Computed values

BaCu3O4 (Cmmm), point defect Cs_{Ba}, sublattice concentration 1/4 | r²SCAN | a: 5.471 Å | cell parameter along the b axis: 10.95 Å | lattice parameter c: 4.145 Å | mean dopant-site bond length (CN = 8): 3.073 Å | atomic volume change ΔΩ/Ω0: 3.905 %
BC2Ca3La6Sn3 (C2/m) | PET-OMAD-S (machine-learned potential) | bulk modulus B: 52 GPa
B2CRh2Y (I4/mmm), (100) surface, 7.5 Å thick layer | HISS+SOC | electronic density of states near the Fermi level (within about 0.2 eV): 0.188 states/eV per atom
CoS6Ti3 (R-3) | LDA | electronic density of states near the Fermi level (within about 0.2 eV): 0.516 states/eV per atom